DFT results

At the HSE level, the (100) surface of CsRb4Br5 (I4/mmm) (9.8 Å film) shows an IP of 6.18 eV.
At the r²SCAN level, the (010) surface of ScTi2N3 (Immm) (6.4 Å film) shows an average nearest-neighbor distance of 2.097 Å, a film thickness measured between the outermost atomic centers of 4.426 Å and a shortest interatomic distance of 2.006 Å.
According to SevenNet-l3i5 (machine-learned potential), tetragonal CaTaNbRu₃ (#139) has a VRH shear modulus G of 42.52 GPa, a Young's modulus E in the Hill approximation of 115.1 GPa, a maximum zone-centre vibrational frequency of the computational cell of 229.0 cm⁻¹, a mixing energy relative to CaNb₂Ru₃ and CaTa₂Ru₃ in the P4/mmm structure of -4.825 meV/atom, a Poisson's ratio (Hill) of 0.353 and a polycrystalline longitudinal sound velocity of 4.363 km s⁻¹.
At the rVV10 level, monoclinic TaNb₂MoS₈ (#8) shows a D(E) averaged from about 0.4 eV below to about 0.4 eV above E_F of 0.607 states/eV per atom.
According to PBEsol+DMFT, the (11-20) trigonal Co₂AgAl surface (#156) (5.4-Å-thick slab) has a largest lasting magnetic moment of any d shell in the paramagnetic regime of 1.603 μB, an instantaneous d-shell moment (maximum over sites) of 1.869 μB and a quasiparticle mass enhancement factor m*/m_b of 3.756.
At the mBEEF level, CsCl-type LaTl (remark: doubtful: it includes the strain energy of another functional's geometry) shows a ΔE_f of -0.58 eV/atom.
At the r²SCAN level, a Cu(Ag) center in tetragonal W₄Ag (#87) (on 1 of 5 sublattice sites) shows a cell parameter a of 7.074 Å, a lattice parameter c of 3.197 Å, an average distance from the dopant site to its 14 nearest neighbors of 2.914 Å and a change in average atomic volume of -1.080 %.
At the HSE level, monoclinic CaMgCu (#14) shows a D(E) averaged from about 0.4 eV below to about 0.4 eV above E_F of 0.468 states/eV per atom.
According to HSE, a Cl(Se) center in tetragonal ordered Cd₀.₂₅Hg₀.₇₅Se (#121) (on 1 of 16 sublattice sites) has a substitutional energy of -0.05 eV.
At the mBEEF level, Ru2PtNiAl4 (Pmm2) shows an average volume per atom of 12.9 Å3/atom.
At the GGA-PBEsol level, Gd substituting for La in La3Pd2CuAl3 (P31m) (1 in 9) shows a cell parameter a of 7.204 Å, a lattice parameter c of 4.167 Å, an average distance from the dopant site to its 11 nearest neighbors of 3.142 Å and a change in average atomic volume of -0.938 %.
According to r²SCAN, rhombohedral Zr₃NbRu (#160) has a D_calc of 7.927 g/cc, an average nearest-neighbor distance of 2.777 Å, a cell parameter a of 4.789 Å, a lattice parameter c of 14.80 Å, an average nearest-neighbor distance around Zr (CN = 4) of 2.896 Å and an average nearest-neighbor distance around Nb (CN = 4) of 2.768 Å.
At the r²SCAN+D4+SOC level, a neutral V(Ba) center (next to 2 Ag and 1 Au) in rhombohedral Ba₈AuAg₃ (#166) (calculated in a cell of 24 atoms) shows a D(E) averaged from about 0.4 eV below to about 0.4 eV above E_F of 1.003 states/eV per atom.
According to GGA-PBEsol, the (010) orthorhombic Ti₆TaIn₅ surface (#65) (13.1-Å-thick slab) has an E_surf of 1.40 J/m².
According to r²SCAN+rVV10, an Ag(Mg) center (site 5 of 7) in orthorhombic Mg₁₄ZrAl (#38) (on 1 of 28 sublattice sites) has a substitutional energy of -0.28 eV.
According to HSE03, As substituting for Si in IrPtSi (F-43m) (1 in 8) has a D(E) averaged from about 0.4 eV below to about 0.4 eV above E_F of 0.255 states/eV per atom.
According to OFR2, monoclinic KNa₂Ga₃Te₆ (#12) (remark: doubtful: it includes the strain energy of another functional's geometry) has a mixing energy relative to NaGaTe₂ and KGaTe₂ in the R-3m structure of 3.730 meV/atom.
According to r²SCAN+D3(BJ), an As(S) center (site 6 of 6) in trigonal TaSn₄S₆Se₄ (#156) (on 1 of 18 sublattice sites) has a cell parameter a of 3.671 Å, a lattice parameter c of 30.18 Å, an average distance from the dopant site to its 3 nearest neighbors of 2.665 Å and a change in average atomic volume of -0.105 %.
At the r²SCAN+D3(BJ)+SOC level, monoclinic Ca₂Pd₆Sb (#12) (remark: doubtful: it includes the strain energy of another functional's geometry) shows a ΔE_f of -0.63 eV/atom.
According to r²SCAN+SOC, the (110) tetragonal Ta₃Ru₂Al surface (#123) (8.4-Å-thick slab) has a vacuum work function of 4.54 eV.
According to GGA-PBEsol, La4SnSe3 (I4/mmm) has a compression modulus of 68 GPa.
At the rev-vdW-DF2 level, SnWMoSe3S3 (Cm) shows a calculated bandgap of 0.00 eV.
At the GGA-PBEsol level, the (100) surface of Sn5As4P (I4/mmm) (6.0 Å film) (remark: doubtful: the cell's symmetry or starting geometry may have kept it from a lower structure) shows a vacuum work function of 4.65 eV.
At the LDA level, trigonal Mg₂Ag₃In (#164) (remark: doubtful: it includes the strain energy of another functional's geometry) shows a ΔE_f of -0.22 eV/atom.